Simulation summary

diffusion of the pair of substitutional P and a vacancy on Cu sites along the (112)[1-10] symmetric tilt grain boundary in θ-CuAl2 / DFT (r2SCAN) (remark: not checked against measurements; the defect's lowest form includes an antisite, and might come apart) / segregation energy from the same defect in bulk CuAl2 (negative if bound) -0.61 eV